Calculated properties

r2SCAN meta-GGA run on strontium ytterbium tantalum oxide Sr2YbTaO6 in #14 finished: electron mass (normal to the ab plane) = 28 m_e